Simulation summary

compound & symmetry & case & method & remark & net magnetic moment μ [μB/atom] \\
\hline
Rh2CoAl & P3m1 & - & HSE06 hybrid DFT & - & 0.21 \\
tetragonal Gd$_{2}$CoAl$_{4}$Ge$_{2}$ & No. 139 & - & GGA-PBEsol & - & 1.56 \\
trigonal TiCuAgF$_{8}$ & No. 156 & - & BLYP & - & 0.06 \\
rhombohedral CoPd$_{2}$Ni$_{4}$(11-20) slab & No. 160 & 5.1 Å film & r2SCAN meta-GGA & - & 0.85 \\
tetragonal PrSF(100) slab & No. 129 & 3.9 Å film & GAM & - & 0.67 \\
orthorhombic Sc$_{2}$Co$_{3}$Au$_{4}$ & No. 69 & - & GGA-PBEsol & - & 0.39 \\
tetragonal CrRu$_{5}$Al$_{4}$ & No. 123 & - & v2-sregTM & - & 0.12 \\
tetragonal MnAgAl$_{2}$(110) slab & No. 123 & 5.9 Å film & HSE06 hybrid DFT & - & 0.87 \\
rhombohedral Fe$_{2}$Co$_{2}$Ge & No. 166 & - & HSE06 hybrid DFT & - & 1.88 \\
rhombohedral holmium oxyfluoride(0001) slab & No. 166 & 6.3 Å film & TASK & - & 1.33 \\
tetragonal MnCo$_{2}$Al$_{3}$ & No. 123 & - & HSE06 hybrid DFT & - & 0.75 \\
monoclinic Ni$_{3}$Cu(010) slab & No. 12 & 7.4 Å film & HISS & doubtful: the run may have ended in a false, metastable or unconverged electronic or spin state & 0.71 \\